First-principles data

compound	space group	system	functional	remark	result
zircon-type hafnium silicate	-	P–H complex (P_Si–H_i), charge -1, spin 1/2, about C1 symmetry, nucleus: H with 1 P at 1.40 Å, part of the defect, 1.4 Å from the atom with the most spin	HSE06 hybrid DFT	this charge is never the stable one	¹H Fermi contact coupling 94.8 MHz; ¹H dipolar hyperfine coupling T (A∥ = a_iso + 2T) 7.01 MHz; ∫(ρ↑ − ρ↓) dV over the atom's Voronoi cell 0.085 electrons; PAW-sphere s spin population of the atom 0.023 electrons; net p-electron spin within the atom's projector augmented-wave sphere 0.001 electrons
β-Ga2O3	C2/m	Ti on Ga's site next to interstitial H, charge +1, spin 1/2, on the Ga site with 6 O at a mean 2.00 Å, about C1 symmetry, nucleus: H with 1 O at 0.98 Å, part of the defect, 2.86 Å from the atom with the most spin	HSE06 hybrid DFT	-	¹H Fermi contact coupling 0.59 MHz; ¹H dipolar hyperfine coupling T (A∥ = a_iso + 2T) 3.25 MHz; ∫(ρ↑ − ρ↓) dV over the atom's Voronoi cell 0.001 electrons